DFT-HSE06 gives Be_Zr in baddeleyite (ZrO₂) (charge -1, spin 1/2, about C1 symmetry, nucleus: Zr with 7 O at 2.03 to 2.38 Å, 2.12 Å from the atom with the most spin) (remark: this charge is never the stable one; the isotropic part lacks core polarization) an axial ⁹¹Zr hyperfine coupling b (A∥ = a + 2b) of -1.05 MHz.